DFT results

According to WC, CdB [R-3m, rhombohedral] (at the lattice parameters of MgB) has a N(E) within ~0.2 eV of EF of 0.253 states/eV per atom and an average band velocity magnitude at EF of 9.715 10⁵ m/s. At the LDA level, Pb3SnSe4 [R-3m] (-3% biaxial strain in the (0001) plane) shows a lowest zone-centre optic mode frequency (negative when imaginary) of 23.01 cm⁻¹. At the r2SCAN level, PtNO2F6 [Cmmm] (at 4.5 GPa) shows a N(E) within ~0.2 eV of EF of 0.515 states/eV per atom, an electron spin polarization in an energy window around EF of -93.28 % and a largest on-site spin moment of 0.408 μB. At the r2SCAN level, Ta3VC2Si2 [Pm] (remark: doubtful: the average over energy may be far from the value at the Fermi level itself, and can even change the other way) shows a N(E) within ~0.2 eV of EF of 0.472 states/eV per atom. According to HISS, RuGa2 [P4/mmm] has a V/N of 16.4 Å3/atom. According to MACE-MPA-0 (machine-learned potential), CuCNSe [P6_3mc, hexagonal] (remark: without LO-TO splitting) has a highest-frequency Γ mode without LO–TO splitting of 2206 cm⁻¹. According to r2SCAN+rVV10, Mo3S2Te4 [P3m1, trigonal] has an enthalpy of formation of -0.32 eV per atom. According to LAK, ScPdSi [P6_3/mmc, hexagonal] has an enthalpy of formation of -0.79 eV per atom. According to MACE-MPA-0+D3(BJ) (machine-learned potential), Hg2Mg3ZnS4Se2 [Pm, monoclinic] has a compression modulus of 56 GPa. At the AM05 level, CrB-type ScSi [Cmcm] (-3% uniaxial strain along [010]) shows a N(E) within ~0.2 eV of EF of 0.527 states/eV per atom and an average band velocity magnitude at EF of 4.269 10⁵ m/s. At the PBEsol level, H4SnNBr3 [R3, rhombohedral] shows a compression modulus of 15 GPa. According to r2SCAN, GeSi6C7 [I-4m2] (on the lattice of SnSi6C7) has a mean nearest-neighbour distance of 1.923 angstrom and an average Ge-site bond length (4 nearest neighbors) of 1.983 angstrom.